HSE run on barium palladium platinum phosphide Ba8PdPtP2 (C2/m) finished: formation energy from the elements = -0.76 eV atom⁻¹
SCAN+rVV10 run on Y2AsTe (R3m) finished: formation energy from the elements = -1.67 eV atom⁻¹
DFT-LDA run on stannite-type silver zinc tin sulfide finished: formation energy from the elements = -0.45 eV atom⁻¹
RPA@r²SCAN run on V-Cr compound V4Cr (I4/m) (remark: doubtful: it includes the strain energy of another functional's geometry) finished: formation energy from the elements = -0.01 eV atom⁻¹